Q: What does SCAN give for VW (space group Cmmm) (on the lattice of TaW)?
A: The density of states within about 0.2 eV of the Fermi energy is 1.127 states/eV per atom and the ⟨v<sub>F</sub>⟩ is 4.127 10⁵ m/s.

Q: What does r2SCAN+rVV10 give for GaP (space group #194) (under 2 GPa)?
A: The density of states within about 0.2 eV of the Fermi energy is 0.319 states/eV per atom and the ⟨v<sub>F</sub>⟩ is 7.255 10⁵ m/s.

Task: estimate the TPSS result for MoHfGe<sub>2</sub> (space group #166).
Answer: density of states within about 0.2 eV of the Fermi energy 0.607 states/eV per atom and ⟨v<sub>F</sub>⟩ 2.958 10⁵ m/s

Task: estimate the GGA-PBEsol result for Al<sub>2</sub>CuCo (space group #123).
Answer: density of states within about 0.2 eV of the Fermi energy 0.528 states/eV per atom, ⟨v<sub>F</sub>⟩ 4.687 10⁵ m/s, arithmetic mean of the Voigt and Reuss shear moduli 71.27 GPa, Young's modulus E in the Hill approximation 186.6 GPa, C11 299.4 GPa and C12 51.55 GPa

Task: estimate the GGA-PBEsol result for HfCu5Al4 (space group P4/mmm).
Answer: density of states within about 0.2 eV of the Fermi energy 0.366 states/eV per atom, C11 133.6 GPa, C12 144.8 GPa, C13 114.8 GPa, C33 186.0 GPa and C44 95.79 GPa

Task: estimate the LDA result for CuSc2O (space group R3m) (+3% biaxial strain in the (0001) plane).
Answer: density of states within about 0.2 eV of the Fermi energy 0.717 states/eV per atom, ⟨v<sub>F</sub>⟩ 2.456 10⁵ m/s, E(ε) − E(0) 13.94 meV atom⁻¹ and avg. in-plane stress (+ = tension) 5.436 GPa

Q: What does r²SCAN give for La<sub>4</sub>SiGeS<sub>2</sub> (space group #119) (remark: doubtful: the average over energy may be far from the value at the Fermi level itself, and can even change the other way)?
A: The density of states within about 0.2 eV of the Fermi energy is 0.244 states/eV per atom.

Task: estimate the OFR2 result for Sn<sub>2</sub>PtCdO<sub>6</sub> (space group #65) (under 3 GPa).
Answer: density of states within about 0.2 eV of the Fermi energy 0.070 states/eV per atom

Task: estimate the GGA-PBEsol result for CdFeRhSc (space group #216).
Answer: density of states within about 0.2 eV of the Fermi energy 1.495 states/eV per atom, ⟨v<sub>F</sub>⟩ 1.431 10⁵ m/s, spin polarization near the Fermi level -78.12 %, arithmetic mean of the Voigt and Reuss shear moduli 31.38 GPa, Young's modulus E in the Hill approximation 87.15 GPa and C11 141.0 GPa

Task: estimate the r²SCAN result for Cu<sub>4</sub>AuZr (space group #216) ((111) biaxial strain, ε = +1.6%).
Answer: density of states within about 0.2 eV of the Fermi energy 0.530 states/eV per atom, E(ε) − E(0) 6.336 meV atom⁻¹ and avg. in-plane stress (+ = tension) 4.391 GPa

Task: estimate the GGA-PBEsol result for NiPdZn5 (space group P4/mmm).
Answer: density of states within about 0.2 eV of the Fermi energy 0.403 states/eV per atom

Task: estimate the MS2 result for CoRuSc<sub>2</sub> (space group #225).
Answer: density of states within about 0.2 eV of the Fermi energy 0.537 states/eV per atom and ⟨v<sub>F</sub>⟩ 5.891 10⁵ m/s

Task: estimate the r2SCAN+rVV10 result for Ni<sub>2</sub>MoHfGe<sub>4</sub> (space group #99) (remark: doubtful: the cells may be in different spin or electronic states, so their differences needn't come from the stated change).
Answer: density of states within about 0.2 eV of the Fermi energy 0.467 states/eV per atom

Task: estimate the rev-vdW-DF2 result for InPd<sub>7</sub> (space group #139) (ε_[100] = +1%, uniaxial).
Answer: density of states within about 0.2 eV of the Fermi energy 1.282 states/eV per atom

Task: estimate the BEEF-vdW result for SrMnAs (space group P4/nmm) (remark: not the ground state).
Answer: density of states within about 0.2 eV of the Fermi energy 0.628 states/eV per atom, spin polarization near the Fermi level -48.13 % and largest local magnetic moment (spin contribution) 2.133 μB

Task: estimate the MS-PBEl result for TaTiMg<sub>2</sub>N<sub>4</sub> (space group #10).
Answer: density of states within about 0.2 eV of the Fermi energy 0.234 states/eV per atom